Simulation summary

Formula & Space group & System & Theory & Remark & on-site force constant of Gd along the softest direction [eV/Å²] & Middle eigenvalue of the on-site force-constant matrix of Gd [eV/Å²] & on-site spring constant k_max of gadolinium in the direction of greatest stiffness [eV/Å²] \\
\hline
alpha-Al2O3 & No. 167 & Gd substitutional on Al, charge state q = 0 & hybrid DFT (HSE06) & - & 16.2 & 34.8 & 34.8 \\
4H-CSi & No. 186 & Gd substitutional on Si, polytype 4H, cubic (k) Si lattice site, charge state q = -1 & DFT (PBEsol) & from a small supercell, whose images affect the defect strongly & 20.4 & 22.4 & 22.4 \\